compound	case	theory	remark	E(pre-reaction complex) − E(surface) − E(gas-phase reactant) [eV]	net energy change from isolated reactants to isolated products [eV]	overall reaction energy at the most favourable site found (isolated reactants → isolated products) [eV]	energy change on going from infinitely separated reactants to surface-bound products, before any desorb [eV]	E_des of the gas-phase product [eV]
α-cristobalite SiO2(101) with 4.9 single silanols per nm²	reaction B-O-H* + ZrCl4 → B-O-ZrCl3* + HCl (next cycle's ligand exchange; following O-H* + BCl3 → O-BCl2* + HCl and then O-BCl2* + H2O → O-BCl(OH)* + HCl and then O-BCl(OH)* + H2O → O-B(OH)2* + HCl; the grafted B is bonded to one O of the surface), 1.63 nm² cell	HSE06-D3(BJ)//r²SCAN+rVV10	not checked against measurements	-1.17	-0.14	-0.37	-0.68	0.54